Computed values

compound  case  functional  remark  isotropic hyperfine parameter a for In-115 [MHz]  A_min(¹¹⁵In) (hyperfine principal value of smallest magnitude) [MHz]  middle eigenvalue of the In-115 hyperfine matrix (ordered by magnitude) [MHz]  ¹¹⁵In A-tensor principal value (largest by absolute value) [MHz]
a-InGaZnO4 at a low density of 5.24 g/cm³  In atom (neighbours O at 2.07, 2.07, 2.11, 2.12 and 2.32 Å; nearest metal Zn at 2.96 Å; 5.73 Å from the defect) at an O vacancy holding one H (charge 0; as H on metal; the missing O was bonded to 2 In and 2 Zn; nearest metals In at 2.1 Å, Zn at 2.4 Å, In at 2.4 Å, Zn at 2.6 Å and Ga at 4.1 Å)  HSE06 on r2SCAN geometries  not checked against measurements; a learned potential made the glass; this method's Ga and In couplings were 30 to 70% too small in two measured radicals; the isotropic part lacks core polarization; this form is never the stable one in HSE06  79.6  77.0  77.4  84.6